DFT results

| crystal | space group | theory | remark | ΔE relative to P4/nmm [meV/atom] |
|---|---|---|---|---|
| S₃W | #221 | rSCAN | doubtful: it includes the strain energy of another functional's geometry | 88.42 |